First-principles data

Q: What does PBEsol+D3 give for BaTlO6I (P312)?
A: The formation energy is -1.17 eV per atom.

Q: What does DFT-PBEsol give for TiNi2Si2 (I4/mmm)?
A: The lowest optical phonon at the zone centre (negative if imaginary) is 172.9 cm⁻¹.

Q: What does hybrid DFT (HSE06) give for Hf4PdPt3Ge4 (P-43m)?
A: The volume is 19.2 Å³ per atom.

Q: What does r²SCAN+D3(BJ)-ATM give for Y4Se3O4 (Amm2)?
A: The hole mass (harmonic mean over directions) is 0.214 m_e.

Q: What does DFT-PBEsol give for Ti4PtZn (Cmmm)?
A: The lowest optical phonon at the zone centre (negative if imaginary) is 49.63 cm⁻¹.

Q: What does PET-OMAD-S (machine-learned potential) give for Ti2Ta5Mo (I4/mmm)?
A: The volume is 16.9 Å³ per atom.

Q: What does hybrid DFT (HSE06) give for CuAgO (Cmcm)?
A: The volume is 14.4 Å³ per atom.

Task: estimate the DFT-PBEsol result for Cs4H4SeS3 (Cm).
Answer: electron effective mass 0.38 electron masses

Q: What does hybrid DFT (HSE06) give for Ti3Au (P4/mmm) (using the Ti3Cu cell parameters)?
A: The lowest optical phonon at the zone centre (negative if imaginary) is 118.3 cm⁻¹.

Q: What does DFT-PBEsol give for Sr4Sb2O (I4mm) (remark: doubtful)?
A: The static dielectric constant is 23.5.

Task: estimate the WC result for TiPb2O6 (P-31m).
Answer: elastic Debye temperature 425.7 K

Task: estimate the vdW-DF2 result for K2CdBr4 (C2/m).
Answer: formation energy -1.65 eV per atom

Task: estimate the Stillinger-Weber (force field) result for CdHg2ZnS4 (Cm) (-1.5% uniaxial strain along [100]) (remark: without LO-TO splitting).
Answer: highest zone-center phonon 430 cm⁻¹

Task: estimate the hybrid DFT (HSE06) result for CsMgBeBr5 (P1) (remark: without LO-TO splitting).
Answer: highest zone-center phonon 557 cm⁻¹

Q: What does DFT-PBEsol give for Ca4GeSe5 (I4)?
A: The long-wavelength refractive index (mean over directions) is 2.750 and the birefringence (extraordinary less ordinary index) is 0.148.

Q: What does LDA+SOC give for MoN2F4 (P-1)?
A: The largest spin moment on one atom is 1.674 μB and the largest orbital moment on one atom, in size is 0.181 μB.

Task: estimate the PET-MAD-S 1.6 (machine-learned potential) result for Ti2Mo2C3N (Cmmm).
Answer: formation energy -0.71 eV per atom

Q: What does hybrid DFT (HSE06) give for BaZnGaSi2 (I-4m2) (remark: doubtful: it includes the strain energy of another functional's geometry)?
A: The formation energy is -0.29 eV per atom.

Task: estimate the DFT (r2SCAN) result for Fe2Co (P-3m1) (+1.5% (0001) biaxial strain).
Answer: density of states within about 0.2 eV of the Fermi level 0.363 states/eV per atom, spin polarisation near the Fermi level -28.65 %, largest spin moment on one atom 2.974 μB, energy relative to the unstrained cell 6.653 meV/atom and mean in-plane stress, positive in tension 6.099 GPa

Q: What does rVV10 give for ScSeF (C2/m) (+2.25% biaxial strain in the (001) plane, other dimensions held)?
A: The computed band gap is 1.68 eV.

Q: What does DFT (r2SCAN) give for CrGa2S4 (P-3m1) (remark: doubtful: it includes the strain energy of another functional's geometry)?
A: The formation energy is -0.82 eV per atom.

Q: What does DFT-PBEsol give for TiWCu (I4mm)?
A: The density of states within about 0.2 eV of the Fermi level is 0.927 states/eV per atom, the mean Fermi velocity is 3.037 10⁵ m/s, the Drude plasma energy (mean over directions) is 4.467 eV, the Drude plasma energy (in the basal plane) is 4.649 eV, the Drude plasma energy (along c) is 4.079 eV and the resistivity times mean free path, ρλ (mean over directions) is 9.414 10⁻¹⁶ Ω m².

Task: estimate the PBE0+SOC result for Zn2HfTiO6 (R3) (remark: without LO-TO splitting).
Answer: highest zone-center phonon 779 cm⁻¹

Q: What does DFT-PBEsol give for HfS2 (Pca21)?
A: The volume is 19.1 Å³ per atom.

Task: estimate the vdW-DF-cx result for HfPdAgIn (F-43m).
Answer: formation energy -0.41 eV per atom

Task: estimate the PET-OMAD-S (machine-learned potential) result for TiNb2Al9 (P-3m1).
Answer: volume 15.5 Å³ per atom

Task: estimate the r²SCAN+D3(BJ) result for HfSn2S5Se (Cm).
Answer: shortest distance from S to its first shell of neighbours 2.521 Å and longest distance from S to its first shell of neighbours 2.627 Å

Task: estimate the hybrid DFT (HSE06) result for KSeO2F (P21/m) (-0.8% strain applied along the [100] axis).
Answer: lowest optical phonon at the zone centre (negative if imaginary) 43.47 cm⁻¹

Task: estimate the optB88-vdW result for HfNbSe4 (P2/m).
Answer: density of states within about 0.4 eV of the Fermi level 0.484 states/eV per atom

Q: What does DFT-PBEsol give for CaCuSi3 (I4mm)?
A: The phonon-limited resistivity at 300 K is 12.9 μΩ cm.

Q: What does DFT-PBEsol give for MnCo3B2 (Fmm2)?
A: The volume is 8.6 Å³ per atom.

Task: estimate the DFT (LDA) result for Y2C (P63/mmc) (remark: doubtful: it includes the strain energy of another functional's geometry).
Answer: energy relative to the R-3m structure 33.12 meV/atom